* huebnerite MnWO4: r2SCAN+U Mn 3d orbital occupancy per atom 5.1, Mn 3d-band center vs. VBM (occupied states) -2.17 eV, W 5d orbital occupancy per atom 3.0, W 5d-band center vs. VBM (occupied states) -5.27 eV, O 2p orbital occupancy per atom 4.9, O 2p-band center vs. VBM (occupied states) -3.79 eV
* Al<sub>2</sub>AuPd<sub>6</sub> (C2/m, #12): DFT (r2SCAN) ε<sub>2</sub>^inter(3 eV) 10, ε<sub>2</sub>^inter(5 eV) 5.3